vdW-DF-C09 predicts that a 2D sheet of GeGa2Te4 [R3m] (2L) (remark: doubtful) has a vacuum work function of 4.9 eV.
DFT (PBEsol) predicts that a neutral molybdenum-site vacancy (site 2 of 2) in WMo2CrN4 [P3m1] (32-atom cell, chemical potentials of the pure elements) (remark: doubtful: it includes the strain energy of another functional's geometry) has a formation energy of 1.0 eV.
DFT (PBEsol) predicts that a (11-20) film of CaMgSi (about 9 Å thick (on the ordered crystal's own axes), with Sc for the outermost Mg) has a vacuum work function of 3.5 eV.
DFT (PBEsol) gives the (100) facet of dimanganese antimonide [P4/nmm] (9.7 Å thick layer) (remark: not the ground state; doubtful: the cells may differ in a second way, such as a distortion that only some of them made, so their differences needn't come from the stated change) a vacuum work function of 4.3 eV.